Calculated properties

PBEsol gives vanadium replacing Si in fluorite-type nickel disilicide (with 6.25% vanadium) a near-Fermi-level density of states (DOS, window half-width ≈ 0.4 eV) of 0.403 states/eV per atom. optB86b-vdW predicts that trigonal Hf3Ta2NbN6 in P3m1, no. 156 has a near-Fermi-level density of states (DOS, window half-width ≈ 0.4 eV) of 0.290 states/eV per atom. HISS gives a neutral interstitial O atom (O_i) in tetragonal MnPt4Pd3 in I4/mmm, no. 139 (32 atoms/cell) a near-Fermi-level density of states (DOS, window half-width ≈ 0.4 eV) of 0.418 states/eV per atom, a degree of spin polarisation around EF of -27.65 %, a net μ_spin per cell of 26.33 μ_B and a largest on-site spin moment of 4.437 μ_B. r²SCAN gives monoclinic Sc3SbTe2 in C2/c, no. 15 a near-Fermi-level density of states (DOS, window half-width ≈ 0.4 eV) of 0.632 states/eV per atom. r²SCAN predicts that Sr replacing La (SrLa) in tetragonal LaRuGeSi2 in I4mm, no. 107 (substitution level 1/9) has a near-Fermi-level density of states (DOS, window half-width ≈ 0.4 eV) of 0.364 states/eV per atom. v2-sregTM gives rhombohedral Ba6RhPd2Au in R3, no. 146 a near-Fermi-level density of states (DOS, window half-width ≈ 0.4 eV) of 0.633 states/eV per atom. PBEsol predicts that a neutral Pd vacancy (VPd) (4-fold site) in hexagonal YPd3Al2 in P6_3/mmc, no. 194 (36 atoms/cell) has a near-Fermi-level density of states (DOS, window half-width ≈ 0.4 eV) of 0.468 states/eV per atom. PBEsol gives tetragonal Sc2HfPt9 in P4/mmm, no. 123 a near-Fermi-level density of states (DOS, window half-width ≈ 0.4 eV) of 0.507 states/eV per atom. r²SCAN predicts that Ba replacing Sr (BaSr) in trigonal SrCaZn2Sn2 in P3m1, no. 156 (substitution level 1/4) has a near-Fermi-level density of states (DOS, window half-width ≈ 0.4 eV) of 0.155 states/eV per atom. BLYP gives P replacing C (PC) in trigonal TaMoCN in P-3m1, no. 164 (substitution level 1/8) a near-Fermi-level density of states (DOS, window half-width ≈ 0.4 eV) of 0.345 states/eV per atom. PBEsol predicts that orthorhombic CoNi3Ge2Si2 in Amm2, no. 38 has a near-Fermi-level density of states (DOS, window half-width ≈ 0.4 eV) of 0.270 states/eV per atom. r2SCAN+D3(BJ) gives monoclinic PtPd3Te4Se4 in Cm, no. 8 a near-Fermi-level density of states (DOS, window half-width ≈ 0.4 eV) of 0.401 states/eV per atom and an excess enthalpy over a mechanical mixture of C2/m PtPd3Te8 and C2/m PtPd3Se8 of -0.184 meV/atom.